When Ba2Ag2ZnO2S2 (#139) is calculated with r2SCAN+D3(BJ), the volume is 18.6 A^3/atom.